Q: What does PBEsol+DMFT at 600 K with J = 0.7 eV and a fixed double counting, paramagnetic give for KCo2Te2 (Cmmm) (j: 0.7, double counting: fixed, kelvin: 600)?
A: The maximum persistent local magnetic moment along one axis in the paramagnetic state (DMFT) is 1.0 Bohr magnetons and the maximum instantaneous local moment along a single axis (DMFT) is 1.64 Bohr magnetons.

Task: estimate the PBEsol+DMFT at 600 K, paramagnetic result for NiVO3 (P-1) (double counting: following, kelvin: 600).
Answer: maximum persistent local magnetic moment along one axis in the paramagnetic state (DMFT) 1.8 Bohr magnetons and maximum instantaneous local moment along a single axis (DMFT) 1.90 Bohr magnetons

Task: estimate the PBEsol+DMFT at 600 K, paramagnetic result for La2NiAlO6 (C2/m) (double counting: following, kelvin: 600).
Answer: maximum persistent local magnetic moment along one axis in the paramagnetic state (DMFT) 1.0 Bohr magnetons and maximum instantaneous local moment along a single axis (DMFT) 1.34 Bohr magnetons

Q: What does PBEsol+DMFT at 600 K with a fixed double counting, paramagnetic give for VBr3 (P-31m) (double counting: fixed, kelvin: 600)?
A: The maximum persistent local magnetic moment along one axis in the paramagnetic state (DMFT) is 2.1 Bohr magnetons and the maximum instantaneous local moment along a single axis (DMFT) is 2.39 Bohr magnetons.

Task: estimate the PBEsol+DMFT at 600 K with a fixed double counting, paramagnetic result for La2NiCoO6 (R-3) (double counting: fixed, kelvin: 600).
Answer: maximum persistent local magnetic moment along one axis in the paramagnetic state (DMFT) 1.6 Bohr magnetons and maximum instantaneous local moment along a single axis (DMFT) 1.73 Bohr magnetons

Task: estimate the PBEsol+DMFT at 600 K, paramagnetic result for CaLa2Cu2O6 (I4/mmm) (double counting: following, kelvin: 600).
Answer: maximum persistent local magnetic moment along one axis in the paramagnetic state (DMFT) 0.8 Bohr magnetons and maximum instantaneous local moment along a single axis (DMFT) 0.91 Bohr magnetons

Task: estimate the PBEsol+DMFT at 600 K with a fixed double counting, paramagnetic result for Fe2O(PO4) (C2/c) (double counting: fixed, kelvin: 600).
Answer: maximum persistent local magnetic moment along one axis in the paramagnetic state (DMFT) 4.1 Bohr magnetons and maximum instantaneous local moment along a single axis (DMFT) 4.13 Bohr magnetons

Q: What does PBEsol+DMFT at 600 K, paramagnetic give for Cs2VCl6 (I4/mmm) (double counting: following, kelvin: 600)?
A: The maximum persistent local magnetic moment along one axis in the paramagnetic state (DMFT) is 1.1 Bohr magnetons.

Q: What does PBEsol+DMFT at 600 K, paramagnetic give for SrCu2O3 (Cmmm) (double counting: following, kelvin: 600)?
A: The maximum persistent local magnetic moment along one axis in the paramagnetic state (DMFT) is 0.8 Bohr magnetons and the maximum instantaneous local moment along a single axis (DMFT) is 0.92 Bohr magnetons.

Task: estimate the PBEsol+DMFT at 600 K, paramagnetic result for NbVCl6 (R3) (double counting: following, kelvin: 600).
Answer: maximum persistent local magnetic moment along one axis in the paramagnetic state (DMFT) 3.0 Bohr magnetons and maximum instantaneous local moment along a single axis (DMFT) 3.07 Bohr magnetons

Task: estimate the PBEsol+DMFT at 600 K, paramagnetic result for Cs2VBr6 (I4/mmm) (double counting: following, kelvin: 600).
Answer: maximum persistent local magnetic moment along one axis in the paramagnetic state (DMFT) 1.1 Bohr magnetons and maximum instantaneous local moment along a single axis (DMFT) 1.76 Bohr magnetons

Task: estimate the PBEsol+DMFT at 600 K, paramagnetic result for Al3CrO6 (R3) (double counting: following, kelvin: 600).
Answer: maximum persistent local magnetic moment along one axis in the paramagnetic state (DMFT) 2.9 Bohr magnetons and maximum instantaneous local moment along a single axis (DMFT) 3.07 Bohr magnetons

Task: estimate the PBEsol+DMFT at 600 K, paramagnetic result for ZnFeO3 (R3) (double counting: following, kelvin: 600).
Answer: maximum persistent local magnetic moment along one axis in the paramagnetic state (DMFT) 4.6 Bohr magnetons and maximum instantaneous local moment along a single axis (DMFT) 4.64 Bohr magnetons

Task: estimate the PBEsol+DMFT at 600 K, paramagnetic result for Cs2CuHg2O4 (C2/c) (double counting: following, kelvin: 600).
Answer: maximum persistent local magnetic moment along one axis in the paramagnetic state (DMFT) 0.8 Bohr magnetons and maximum instantaneous local moment along a single axis (DMFT) 0.92 Bohr magnetons

Q: What does PBEsol+DMFT at 600 K, paramagnetic give for CuHgO2 (I4_1/a) (double counting: following, kelvin: 600)?
A: The maximum persistent local magnetic moment along one axis in the paramagnetic state (DMFT) is 0.8 Bohr magnetons and the maximum instantaneous local moment along a single axis (DMFT) is 0.93 Bohr magnetons.

Task: estimate the PBEsol+DMFT at 600 K, paramagnetic result for CsLi2FeF6 (Imm2) (double counting: following, kelvin: 600).
Answer: maximum persistent local magnetic moment along one axis in the paramagnetic state (DMFT) 4.8 Bohr magnetons and maximum instantaneous local moment along a single axis (DMFT) 4.84 Bohr magnetons

Task: estimate the PBEsol+DMFT at 600 K with a fixed double counting, paramagnetic result for FeTi2O4 (C2/c) (double counting: fixed, kelvin: 600).
Answer: maximum persistent local magnetic moment along one axis in the paramagnetic state (DMFT) 3.7 Bohr magnetons and maximum instantaneous local moment along a single axis (DMFT) 3.77 Bohr magnetons

Task: estimate the PBEsol+DMFT at 600 K, paramagnetic result for NiF3 (R-3) (double counting: following, kelvin: 600).
Answer: maximum persistent local magnetic moment along one axis in the paramagnetic state (DMFT) 3.7 Bohr magnetons

Task: estimate the PBEsol+DMFT at 600 K, paramagnetic result for CoB2O4 (C2/c) (kelvin: 600).
Answer: maximum persistent local magnetic moment along one axis in the paramagnetic state (DMFT) 2.9 Bohr magnetons and maximum instantaneous local moment along a single axis (DMFT) 2.91 Bohr magnetons

Q: What does PBEsol+DMFT at 600 K, paramagnetic give for Rb2LiCrF6 (Fm-3m) (double counting: following, kelvin: 600)?
A: The maximum persistent local magnetic moment along one axis in the paramagnetic state (DMFT) is 2.9 Bohr magnetons and the maximum instantaneous local moment along a single axis (DMFT) is 3.02 Bohr magnetons.

Q: What does PBEsol+DMFT at 600 K, paramagnetic give for VCl4 (P2/m) (double counting: following, kelvin: 600)?
A: The maximum persistent local magnetic moment along one axis in the paramagnetic state (DMFT) is 1.1 Bohr magnetons.

Q: What does PBEsol+DMFT at 600 K, paramagnetic give for MnF3 (P312) (double counting: following, kelvin: 600)?
A: The maximum persistent local magnetic moment along one axis in the paramagnetic state (DMFT) is 4.9 Bohr magnetons and the maximum instantaneous local moment along a single axis (DMFT) is 4.89 Bohr magnetons.

Q: What does PBEsol+DMFT at 600 K, paramagnetic give for Cs2KFeF6 (Fm-3m) (double counting: following, kelvin: 600)?
A: The maximum persistent local magnetic moment along one axis in the paramagnetic state (DMFT) is 4.8 Bohr magnetons and the maximum instantaneous local moment along a single axis (DMFT) is 4.81 Bohr magnetons.

Q: What does PBEsol+DMFT at 1200 K with a fixed double counting, paramagnetic give for Ca2HfMoO6 (P2_1/c) (double counting: fixed, kelvin: 1200)?
A: The maximum persistent local magnetic moment along one axis in the paramagnetic state (DMFT) is 1.7 Bohr magnetons and the maximum instantaneous local moment along a single axis (DMFT) is 2.11 Bohr magnetons.